Calculated properties

We ran DFT-PBEsol on the zirconium germanide Zr₂Ge (P4/nmm) and found that its intrinsic resistivity at 300 K is 32 μΩ·cm. We ran DFT (r2SCAN) on Ni3InSi2 (P6/mmm) and found that its intrinsic resistivity at 300 K is 17 μΩ·cm. When the copper tin gallium phosphide Cu₂SnGaP₄ (I4̄) is calculated with DFT-PBEsol, the intrinsic resistivity at 300 K is 31 μΩ·cm. We ran DFT (r2SCAN) on the Sc-Pd-Zn compound Sc₃Pd₂Zn (P4/mmm) and found that its intrinsic resistivity at 300 K is 18 μΩ·cm. We ran DFT (r2SCAN) on the niobium molybdenum germanide NbMoGe₂ (Imm2) and found that its intrinsic resistivity at 300 K is 54 μΩ·cm. When the Ti-Mo-Ru compound TiMo₂Ru (Immm) (in the TiV₂Ru lattice) is calculated with DFT-PBEsol, the intrinsic resistivity at 300 K is 8 μΩ·cm. When BSZr₂ MAX phase is calculated with DFT-PBEsol, the intrinsic resistivity at 300 K is 33 μΩ·cm. We ran DFT-PBEsol on the zirconium niobium silicide ZrNbSi (Ima2) and found that its intrinsic resistivity at 300 K is 28 μΩ·cm. When fcc copper (+2% uniaxial deformation along [110], cell otherwise fixed) is calculated with DFT (r2SCAN), the intrinsic resistivity at 300 K is 2 μΩ·cm. Experiment gives unstrained Cu (Fm-3m) a resistivity of 1.72 μΩ cm (OFHC copper). We ran DFT (r2SCAN) on the tantalum tungsten molybdenum nitride TaWMo₂N₄ (P3̄m1) (P = 6 GPa) and found that its intrinsic resistivity at 300 K is 16 μΩ·cm. We ran DFT (r2SCAN) on the Ba-Zn-Ga-Sn compound BaZnGaSn₂ (I4̄m2) and found that its intrinsic resistivity at 300 K is 30 μΩ·cm. We ran DFT-PBEsol on the Hf-Ga-Al compound HfGaAl (P4/nmm) and found that its intrinsic resistivity at 300 K is 23 μΩ·cm. When the Ag-In compound Ag₃In (Pmm2) is calculated with DFT-PBEsol (remark: doubtful: the cells may differ in a second way, such as a distortion that only some of them made, so their differences needn't come from the stated change), the intrinsic resistivity at 300 K is 5 μΩ·cm. When the Y-Ru-Pd compound Y₄Ru₃Pd (P4/mmm) is calculated with DFT-PBEsol, the intrinsic resistivity at 300 K is 7 μΩ·cm. We ran DFT-PBEsol on W4GeSi7 (Pmm2) and found that its intrinsic resistivity at 300 K is 13 μΩ·cm. We ran DFT-PBEsol on the titanium vanadium tungsten nitride TiV₂WN₄ (P3m1) (in the TiTa₂WN₄ lattice) (remark: doubtful) and found that its intrinsic resistivity at 300 K is 55 μΩ·cm. When ZrHfAlC (P-3m1) is calculated with DFT-PBEsol, the intrinsic resistivity at 300 K is 17 μΩ·cm. When CGeSi₂ (P6₃mc) (-2.25% biaxial strain parallel to (0001)) is calculated with DFT (r2SCAN), the intrinsic resistivity at 300 K is 37 μΩ·cm. When the Ti-Mo-Ru-Ir compound TiMoRu₃Ir₃ (P4mm) is calculated with DFT (r2SCAN), the intrinsic resistivity at 300 K is 19 μΩ·cm. When the Sr-Au-Ag compound Sr₂AuAg (P4/mmm) is calculated with DFT-PBEsol, the intrinsic resistivity at 300 K is 14 μΩ·cm. We ran DFT (r2SCAN) on ZrV2Ga4 (I4/mmm) and found that its intrinsic resistivity at 300 K is 39 μΩ·cm. When the tantalum aluminum silicide Ta₃Al₂Si₄ (C2) (in the Mo₃Al₂Si₄ lattice) is calculated with DFT (r2SCAN), the intrinsic resistivity at 300 K is 9 μΩ·cm. We ran DFT (r2SCAN) on the Ru-Mo-Al compound RuMo₂Al (Ama2) and found that its intrinsic resistivity at 300 K is 31 μΩ·cm. We ran DFT-PBEsol on the tantalum cobalt boride TaCo₂B₄ (Immm) and found that its intrinsic resistivity at 300 K is 8 μΩ·cm. When the Ti-Au compound TiAu₃ (I4/mmm) is calculated with DFT-PBEsol, the intrinsic resistivity at 300 K is 36 μΩ·cm. When the Ba-Sr-Na compound Ba₂SrNa (P4mm) (in the Ba₂SrCa lattice) is calculated with DFT (r2SCAN), the intrinsic resistivity at 300 K is 64 μΩ·cm. We ran DFT (r2SCAN) on Cu2NiSn (P4/mmm) and found that its intrinsic resistivity at 300 K is 9 μΩ·cm. When L21 AlCu₂Sc is calculated with DFT-PBEsol, the intrinsic resistivity at 300 K is 14 μΩ·cm. When the rhodium aluminum boride Rh₆Al₂B (Fm3̄m) is calculated with DFT-PBEsol, the intrinsic resistivity at 300 K is 19 μΩ·cm. When the strontium platinum phosphide Sr₂PtP (Amm2) is calculated with DFT (r2SCAN), the intrinsic resistivity at 300 K is 105 μΩ·cm. We ran DFT (r2SCAN) on Y2N (R-3m) and found that its intrinsic resistivity at 300 K is 47 μΩ·cm. When the titanium vanadium carbide Ti₂V₂C₃ (I4/mmm) is calculated with DFT-PBEsol, the intrinsic resistivity at 300 K is 35 μΩ·cm.